{"compound": "stibnite S3Sb2", "system": "Br_S center, on the 4c site with 3 Sb neighbours at a mean 2.75 Å, with the pure elements as reservoirs", "method": "r2SCAN+rVV10 with HSE06 band edges", "remark": "not checked against measurements", "formation energy with Fermi level in mid gap [eV]": -0.34, "most stable charge with Fermi level in mid gap [e]": 1}